{"compound": "La2MgZnN", "space_group": "No. 123", "system": "pressure: 3 GPa", "method": "HISS", "lowest q = 0 optical phonon frequency ν_opt (minus sign if imaginary) [1/cm]": -88.17}
{"compound": "PtIr2Cu3", "space_group": "No. 187", "system": "biaxial ε_∥ = +0.75%, (0001) plane", "method": "DFT (r2SCAN)", "out-of-plane strain ε_⊥ for the (0001) orientation [%]": -0.622}